Calculated properties

Formula	System	Theory	Remark	Ionisation potential from the bulk valence band maximum averaged over the two faces [eV]
freestanding (110)-oriented Hf0.5Zr0.5O2 thin film 8 cation layers thick, cut from the ferroelectric orthorhombic Pca2_1 phase	polar axis: c, ordering: alternate Hf/Zr planes, surface substitution: O → 2 F, count on each face: 3 per 37 Å² cell	r²SCAN+rVV10	the same calculation in HSE06 missed its lab check; it may have no barrier to the lower form; only metastable; the k-mesh can miss a band edge	9.83